Simulation summary

## cristobalite-like GeSe₂ (I4̄2d, #122), Pd on the Ge site (Pd_Ge)
DD-RSH-CAM results
dNN(Pd–Se) at q = +3: 2.40 angstrom
off-centre displacement of the Pd atom at charge +3: 1.75 angstrom
dNN(Pd–Se) at q = +2: 2.42 angstrom
off-centre displacement of the Pd atom at charge +2: 1.67 angstrom
dNN(Pd–Se) at q = 0: 2.38 angstrom
off-centre displacement of the Pd atom at charge 0: 0.55 angstrom

## MgZn₇Se₈ (F4̄3m, #216), Pd on the Zn site (Pd_Zn), an ordered alloy, on the 4b site with 4 Se neighbours at a mean 2.47 Å
r2SCAN results
dNN(Pd–Se) at q = 0: 2.53 angstrom
off-centre displacement of the Pd atom at charge 0: 0.08 angstrom
dNN(Pd–Se) at q = -1: 2.51 angstrom
off-centre displacement of the Pd atom at charge -1: 0.04 angstrom

## monoclinic As₂Se₃, Pd on the As site (Pd_As), on the 4e site with 3 Se neighbours at a mean 2.42 Å
DD-RSH-CAM results
dNN(Pd–Se) at q = +1: 2.42 angstrom
off-centre displacement of the Pd atom at charge +1: 0.51 angstrom
dNN(Pd–Se) at q = 0: 2.43 angstrom
off-centre displacement of the Pd atom at charge 0: 0.46 angstrom
dNN(Pd–Se) at q = -1: 2.43 angstrom
off-centre displacement of the Pd atom at charge -1: 0.38 angstrom